Calculated properties

Calculations on AlH3F* dissociation to AlH3* + F* at the (0001) surface of ruthenium with RPBE//rev-vdW-DF2 yield a barrier height from the adsorbed reactant to the transition state of 2.16 eV.

Calculations on the reaction MoCp(CO)2(NO)* → Mo(cyclo[CCHCHCHCH])(CO)2(NO)* + H* on Mo(110) with RPBE//rev-vdW-DF2 (remark: it probably has a faster way to split) yield a barrier height from the adsorbed reactant to the transition state of 2.31 eV and an ETS − E(gas-phase reactant) of -1.19 eV.